| formula | space group | case | method | remark | result |
|---|---|---|---|---|---|
| the aqueous cleavage of the In-O bond of InCl2(H2O)-OIn(OH)2(H2O) (a cluster model of In2O3) by H2O2 (keeping its O-O bond) | - | 3 further explicit waters, etchant at 1 mol/L, a path on which the metal first binds the new group | PBE0-D3(BJ)/SMD//B3LYP-D4 | this method missed its lab check; the change with temperature is unreliable; the metal has fewer neighbors than in many solids, so may react far more easily than its film; the metal may hold too few waters; ωB97M-V's barriers on metals are below measured ones; forms with a further bridge, which can be much lower, were left out | log10 of the Eyring rate per bond in s⁻¹ (80 °C, 1 mol/L of etchant) 7.9 |
| SiH3SiH2SiH2 on NiSi2(111) with Si termination and an Ni precoverage of 15.6 per nm² | - | slab area 1.15 × 10⁻¹⁴ cm² per cell | r2SCAN+rVV10//rev-vdW-DF2 | the same calculation in rev-vdW-DF2 missed its lab check on clean surfaces; an adsorbate has partly split; an adsorbed state may be short-lived | formation energy (against SiH4(g) and H2(g)) -4.33 eV |
| 4H-silicon carbide | P6_3mc | oxygen-for-carbon substitution paired with a carbon vacancy defect, C_h–C_k site pair, M(q = +1) = 1 μ_B, M(q = 0) = 0 μ_B | DFT-r2SCAN | such values missed their lab check | relaxation energy (charge +1, from the geometry of charge 0) 0.45 eV; Huang Rhys factor (charge +1, from the geometry of charge 0) 9.0; effective phonon energy (charge +1, along the +1/0 configuration coordinate) 44 meV; relaxation energy (charge 0, from the geometry of charge +1) 0.51 eV; Huang Rhys factor (charge 0, from the geometry of charge +1) 9.1; effective phonon energy (charge 0, along the +1/0 configuration coordinate) 50 meV |
| fluorinated m-HfO2(-111) slab with 18.3 F atoms per nm² of surface | - | C atom (bonded to N and 3 C; one of 2 alike) of intact adsorbed SiH2(NHtBu)2, adsorption density 0.76 nm⁻² | PBEsol ΔSCF on r2SCAN+rVV10 geometries | its lab check passed, but had no case like this; the surface is metastable, as it has a lower form; a bond of the surface opens | core-level C 1s binding energy (from the vacuum level of the adsorbate-free surface, calibrated to one measured line) 291.50 eV |
| molybdenum segregated at the W(001)∥TiN(001) coincidence interface | - | one solute per 0.80 nm² of interface, lattice-matched at 8:9 surface cells with a 45° twist, mismatch strain of -0.2% and -0.2% taken up by TiN | DFT-PBEsol | the same calculation in r2SCAN missed its lab check; an idealized interface, with no sites tried inside the TiN | Rice-Wang change in the work of separation per solute atom (negative if embrittling) (solute on the W fracture surface) -0.30 eV |
| amorphous SiO2 with 4.1 F per nm² | - | etch step (*O)2SiF2 + HF(g) + NH3(g) → (*O)SiF3 + *OH + NH3(g) (HF breaking the Si-O back bond, with NH3 as the proton's relay; once the site has reacted with 1 HF), at the Si that starts bonded to F at 1.56, F at 1.57, O at 1.60 and O at 1.60 Å, whose 1.60 Å bond breaks, 1.45 nm² cell | rev-vdW-DF2//r2SCAN+rVV10 | not checked against measurements; one patch of a glass that a learned potential made; one site of one small amorphous model; the surface is metastable, as it has a lower form | co-adsorption energy of both molecules before reaction (negative if bound) -1.16 eV; reaction energy (from the separated reactants to the separated products) -0.63 eV; reaction energy (from the separated reactants to the adsorbed products, before desorption) -1.24 eV; desorption energy of the gaseous product 0.62 eV |
| bare monoclinic ZrO2(-111) substrate | - | ordered monolayer of the thiol C6H5F9S (R-SH → RS* + H*, R = 1H,1H,2H,2H-perfluorohexyl, H* on a surface anion) | BEEF-vdW on rev-vdW-DF2 geometries | not checked against measurements; a small difference, which magnifies errors; at one density or more, protons moved, so the layer isn't quite the equation's product | reaction energy per added molecule (on going from 2.25 to 3.38 per nm², negative if favourable) -1.0 eV |
| SiCl3I* → SiCl2I* + Cl* on the Si/Ti-terminated C54-TiSi2(131) surface (lattice parameters a < b < c) | - | - | optB88-vdW//rev-vdW-DF2 | the same calculation in rev-vdW-DF2 missed its lab check; an adsorbate has partly split; it probably has a faster way to split; further bonds break past the saddle | activation barrier from the adsorbed reactant 0.17 eV |
| a Ge vacancy near the interface of pseudomorphic Ge on Si(001) | - | 0.7 Å into the Ge from interface 1, at a site bonded to 2 Ge + 2 Si | HISS | one site in one model; the same calculation in HSE06 missed its lab check | effective correlation energy U (charge -1) 0.28 eV |
| gaseous Zn(OH)(Me-amd) | - | name: (N,N'-dimethylacetamidinato)(hydroxo)zinc | G0W0@ωB97X-D3(BJ)//ωB97X-D3(BJ) | not checked against measurements | binding energy of occupied level 2 (counted from the highest, with levels of like energy grouped) 10.2 eV; binding energy of occupied level 3 (counted from the highest, with levels of like energy grouped) 10.2 eV; binding energy of occupied level 4 (counted from the highest, with levels of like energy grouped) 10.5 eV; binding energy of occupied level 5 (counted from the highest, with levels of like energy grouped) 11.5 eV; binding energy of occupied level 6 (counted from the highest, with levels of like energy grouped) 11.8 eV; binding energy of occupied level 7 (counted from the highest, with levels of like energy grouped) 13.7 eV |
| monoclinic gallium oxide | - | iron-for-gallium substitution paired with a zinc-for-gallium substitution, charge -1, spin 5/2, on the Ga site with 4 O at a mean 1.84 Å and the Ga site with 6 O at a mean 2.00 Å, about C1 symmetry, nucleus: O with 3 Ga at 1.86 to 2.08 Å and 1 Fe at 2.07 Å, 2.07 Å from the atom with the most spin | DFT-HSE06 | - | net p spin on the atom (in its PAW sphere) 0.064 electrons |
| amorphous In-Ga oxide (In:Ga = 1:2) | - | O atom (bonded to 3 In and 1 Ga; 3.18 Å from the defect) at an O vacancy holding one H (charge +1; as H on metal; the missing O was bonded to 2 In and 2 Ga; nearest metals Ga at 1.9 Å, In at 2.1 Å, In at 2.3 Å, Ga at 2.5 Å and Ga at 3.7 Å) | DFT-r2SCAN | not checked against measurements; a learned potential made the glass; the structure isn't a minimum in HSE06; without the cell's charged background, about 0.2 eV higher per unit of positive charge; with the core hole its sign may differ | initial-state O 1s binding-energy shift (relative to its element's mean in the defect-free film) 0.01 eV; initial-state O 1s binding-energy shift (relative to the same atom without the defect) 0.19 eV |
| amorphous multicomponent oxide with In, Ga and Zn cations in a mole ratio of 2:1:3 | - | Zn atom (with a share of the trapped electrons; neighbours O at 1.92, 2.02 and 2.05 Å; nearest metal In at 2.55 Å; 6.4 Å from the defect) at an O vacancy holding one H (charge -1; as H on metal; the missing O was bonded to 3 In and 1 Zn; nearest metals In at 2.0 Å, Zn at 2.4 Å, In at 2.4 Å, In at 2.5 Å and Zn at 2.9 Å) | LAK on r2SCAN geometries | such values missed their lab check; a learned potential made the glass; metals trap two of the electrons, and in HSE06 such forms are almost never as stable as charge +1; includes a lasting rearrangement of the glass; the sign means little, as η is near 1 | quadrupole coupling C_Q of ⁶⁷Zn -20.6 MHz; field-gradient asymmetry η 0.98 |
| I-substituted ZnO (P63mc, O-site dopant fraction 1.39%, dopant density 5.9×10²⁰ cm⁻³) | - | neutral dopants in a periodic supercell, undoped r2SCAN lattice parameters, without SOC | TASK on r2SCAN geometries | not checked against measurements | band velocity relative to the undoped band's (corrected for the array's band folding, at the Fermi surface) 1; spectral weight kept by the unfolded band (at the Fermi surface) 97 %; share of the band on I (at the Fermi surface) 0.8 %; share of the band on the replaced atom before doping (at the Fermi surface) 0.7 % |
| AlF3 | - | recoiling F atom, α-AlF3 structure, bonded to 2 Al, 176-atom cell at 0 K, kicked along [-0.58 -0.37 0.94 1], 82° from pointing at a bonded neighbour, on a line that passes 0.9 Å from the F atom 2.8 Å ahead, one trajectory after a recoil of 18.8 eV | PBEsol on r2SCAN geometries | not checked against measurements | energy stored in the relaxed damage 5.18 eV |
| a regular Al-O bond near the interface of Al2SiO5 on GaN(0001) | - | 1.1 Å into the amorphous Al2SiO5 from interface 2, the N face, (000-1), of GaN against Al2SiO5, total charge 0, reaction: Al-O + H2 → Al-H + H-O | r2SCAN + transition-state theory with a kT/h prefactor | one path at one site in one model; the bonds that change differ from those named; the products have a lower arrangement; not checked against measurements | log10 of the zero-point-corrected reverse rate per second (at 125 °C) 5.0; log10 of the zero-point-corrected reverse rate per second (at 400 °C) 8.4 |
| bare InP(110) | - | band of the antisymmetric C-H stretch of CH3 bonded to N (the higher in wavenumber of 2 such; 2 modes per cell) at the reacting site after the step SiMe3(NMe2) → SiMe3* + NMe2*, computational cell 1.5 nm² in area | r2SCAN+rVV10 | the product may have lower forms | harmonic wavenumber (intensity-weighted mean) 3041 cm-1; anharmonic wavenumber (Morse estimate) 2909 cm-1; harmonic wavenumber with D in place of H 2249 cm-1 |
| surface reaction Ru(dmpd)2* -> Ru(CH3C(CH)CHC(CH2)CH3)(dmpd)* + H* over the (0001) facet of Ru precovered with 7.5 CO per nm² | - | 1.59 nm² cell, dmpd: 2,4-dimethylpentadienyl | r2SCAN+rVV10//rev-vdW-DF2 | the same calculation in rev-vdW-DF2 missed its lab check on clean surfaces' barriers; any barrier to entering the layer is left out | energy of the transition state relative to the gas-phase reactant -1.11 eV |
| zinc-blende BP | F-43m | H on P's site, charge -1, 1 unpaired electron, H relaxed off the site | DFT-PBEsol | from a small supercell, whose images affect the defect strongly | distance from H to B (the nearest B among the neighbors of H and of its starting site) 1.19 Å; stretching force constant between H and B (the nearest B among the neighbors of H and of its starting site) 21.4 eV/Å²; distance from H to B (the 2nd nearest B among the neighbors of H and of its starting site) 2.48 Å; stretching force constant between H and B (the 2nd nearest B among the neighbors of H and of its starting site) 0.4 eV/Å²; distance from H to B (the 3rd to 4th nearest B among the neighbors of H and of its starting site) 2.53 Å; stretching force constant between H and B (the 3rd to 4th nearest B among the neighbors of H and of its starting site) 0.3 eV/Å² |
| zinc-blende AlAs | F-43m | Mn on Al's site, in its lowest form at each charge | DFT-HSE06 | not checked against measurements | change in formation energy at a hydrostatic volume change of -1.5% (charge 0) 29 meV; change in formation energy at a hydrostatic volume change of +1.5% (charge 0) -30 meV; change in formation energy at -2% biaxial strain in the (001) plane in the most favourable orientation (charge 0) -46 meV; change in formation energy at +2% biaxial strain in the (001) plane in the most favourable orientation (charge 0) -158 meV; change in formation energy at -1% strain under uniaxial stress along [110] in the most favourable orientation (charge 0) -43 meV; change in formation energy at +1% strain under uniaxial stress along [110] in the most favourable orientation (charge 0) -35 meV |
| amorphous multicomponent oxide with In, Ga and Zn cations in a mole ratio of 3:1:2 | - | O atom (bonded to 4 In; 3.14 Å from the defect) at an O vacancy holding two H (charge +2; as one H on metal and a hydroxyl; the missing O was bonded to 1 In and 2 Zn; nearest metals Zn at 1.9 Å, Zn at 2.0 Å, In at 2.1 Å, In at 3.3 Å and Ga at 3.4 Å) | DFT-r2SCAN | such values missed their lab check; a learned potential made the glass | quadrupole coupling C_Q of ¹⁷O 2.57 MHz; field-gradient asymmetry η 0.62 |
| an extra F atom in amorphous Al60Ti40 | - | mean over cells, at the highest saddle of the easiest endless path | DFT-r2SCAN | a learned potential made the glass | distance from F to the nearest host atom 1.92 Å; coordination number of F 3.7 |
| β-phase Si3N4(0001) at coverages of 6.0 NH2 nm⁻² and 6.0 NH nm⁻² | - | reaction N-SiHCl2* + NH2 → N-SiCl2* + NH3 (hydrogen abstraction by a radical; following N-H* + SiHCl3 → N-SiHCl2* + HCl; the grafted Si is bonded to one NH of the surface), simulation box cross-sectional area: 1.50 nm2 | r2SCAN+rVV10 | no other adsorption site was searched | zero-point correction to the adsorption energy before reaction 0.04 eV |
| aqueous-phase [Ce(C4H4O6)(OH)(H2O)6] | - | square antiprismatic, doublet, ligand bound by 1 carboxyl O, protonated at alcohol O ×2; ligand, in any protonation state: L-tartrate | ωB97M-V/SMD//B3LYP-D4 with 12 explicit outer waters | - | total intrinsic atomic orbital charge on the outer waters -0.03 e |